Calculated properties

The (11-20) surface of LaYO3 (P-3m1) (5.6 Å film) was studied in r2SCAN+D3(BJ)-ATM, where its surface energy equals 1.48 J/m2.